Mn4Fe3Al (Pmmm) was studied in r²SCAN (remark: the magnetic order is undecided), where its maximum local moment m_max equals 3.57 Bohr magnetons, its J_s equals 0.00 T, its absolute spin polarisation at the Fermi level equals 0.00 % and its energy gain of the FM state over the most stable alternative spin configuration equals -37 meV per magnetic atom.

Within r²SCAN, VCr2C2 (Cmcm) is found to have a maximum local moment m_max of 1.83 Bohr magnetons, a J_s of 0.00 T, an absolute spin polarisation at the Fermi level of 0.00 % and an energy gain of the FM state over the most stable alternative spin configuration of -117 meV per magnetic atom.